Simulation summary

amorphous phase of InGaZnO4 (270 K/ps quench), In atom (bonded to 5 O; 3.35 Å from the defect) at an O vacancy holding one H (charge +1; as H on metal; the missing O was bonded to 2 In and 2 Zn; nearest metals In at 1.9 Å, In at 2.4 Å, Zn at 2.8 Å, Zn at 2.8 Å and Zn at 3.0 Å) | r2SCAN (remark: such values missed their lab check, which had only other elements; a learned potential made the glass) | quadrupole coupling C_Q of ¹¹⁵In -256 MHz | field-gradient asymmetry η 0.51
amorphous In2O3, In atom (bonded to 5 O; 3.96 Å from the defect) (the higher in coupling of 2 such) at an O vacancy (charge 0; the missing O was bonded to 3 In; nearest metals In at 1.9 Å, In at 2.4 Å, In at 3.1 Å, In at 3.7 Å and In at 3.8 Å) | r2SCAN (remark: such values missed their lab check, which had only other elements; a learned potential made the glass; the structure isn't a minimum in HSE06; it may ionize in a larger cell; includes a lasting rearrangement of the glass) | quadrupole coupling C_Q of ¹¹⁵In 287 MHz | field-gradient asymmetry η 0.82
a-In–Ga–Zn–O with cation ratio In:Ga:Zn = 10:1:1, In atom (bonded to 6 O; 2.76 Å from the defect) at interstitial H (charge -1; as H on metal; nearest metals In at 1.8 Å, In at 2.1 Å, In at 2.8 Å, In at 2.8 Å and In at 2.8 Å) | HSE06 on r2SCAN geometries (remark: such values missed their lab check, which had only other elements; a learned potential made the glass; usually not the lowest form at this charge) | quadrupole coupling C_Q of ¹¹⁵In 174 MHz
a-In–Ga–Zn–O with cation ratio In:Ga:Zn = 4:1:1, In atom (bonded to 5 O at 2.05 to 2.46 Å), quenched structure 2, no defects | LAK on r2SCAN geometries (remark: such values missed their lab check, which had only other elements; a learned potential made the glass) | quadrupole coupling C_Q of ¹¹⁵In 213 MHz
indium gallium oxide (amorphous, 2 In per 1 Ga), In atom (bonded to 6 O; 3.63 Å from the defect) at interstitial H (charge -1; as H on metal; nearest metals In at 1.9 Å, In at 1.9 Å, In at 2.8 Å, In at 3.0 Å and In at 3.3 Å) | r2SCAN (remark: such values missed their lab check, which had only other elements; a learned potential made the glass; usually not the lowest form at this charge; includes a lasting rearrangement of the glass) | quadrupole coupling C_Q of ¹¹⁵In -163 MHz | field-gradient asymmetry η 0.87
indium gallium oxide (amorphous, 3 In per 1 Ga), In atom (bonded to 5 O at 2.00 to 2.25 Å), quenched structure 2, no defects | r2SCAN (remark: such values missed their lab check, which had only other elements; a learned potential made the glass) | quadrupole coupling C_Q of ¹¹⁵In -123 MHz | field-gradient asymmetry η 0.81
indium zinc oxide (amorphous, 1 In per 1 Zn), In atom (bonded to 6 O at 2.05 to 2.42 Å), quenched structure 4, no defects | LAK on r2SCAN geometries (remark: such values missed their lab check, which had only other elements; a learned potential made the glass) | quadrupole coupling C_Q of ¹¹⁵In -199 MHz
a-In–Ga–Zn–O with cation ratio In:Ga:Zn = 2:1:1, In atom (bonded to 5 O at 2.02 to 2.22 Å), quenched structure 4, no defects | LAK on r2SCAN geometries (remark: such values missed their lab check, which had only other elements; a learned potential made the glass; the sign means little, as η is near 1) | quadrupole coupling C_Q of ¹¹⁵In 183 MHz
a-In–Ga–Zn–O with cation ratio In:Ga:Zn = 5:1:3, In atom (bonded to 5 O; to 6 O without the defect; 3.23 Å from the defect) at an O vacancy holding two H (charge 0; as two H on metals; the missing O was bonded to 3 In and 1 Ga; nearest metals Ga at 1.9 Å, In at 2.3 Å, In at 2.3 Å, In at 2.4 Å and In at 3.5 Å) | r2SCAN (remark: such values missed their lab check, which had only other elements; a learned potential made the glass) | quadrupole coupling C_Q of ¹¹⁵In -167 MHz | field-gradient asymmetry η 0.89
a-In–Ga–Zn–O with cation ratio In:Ga:Zn = 1:3:2, In atom (with a share of the trapped electrons; neighbours O at 2.23, 2.37, 2.50 and 2.50 Å; nearest metal Zn at 2.98 Å; 2.7 Å from the defect) at interstitial H (charge -1; as a hydroxyl; nearest metals Zn at 2.5 Å, In at 2.7 Å, Ga at 2.8 Å, In at 2.8 Å and In at 3.0 Å) | LAK on r2SCAN geometries (remark: such values missed their lab check, which had only other elements; a learned potential made the glass; metals trap two of the electrons, and in HSE06 such forms are almost never as stable as charge +1; includes a lasting rearrangement of the glass) | quadrupole coupling C_Q of ¹¹⁵In -271 MHz | field-gradient asymmetry η 0.17
a-In–Ga–Zn–O with cation ratio In:Ga:Zn = 3:1:2, In atom (bonded to 5 O at 2.07 to 2.28 Å), quenched structure 7, no defects | HSE06 on r2SCAN geometries (remark: such values missed their lab check, which had only other elements; a learned potential made the glass) | quadrupole coupling C_Q of ¹¹⁵In -228 MHz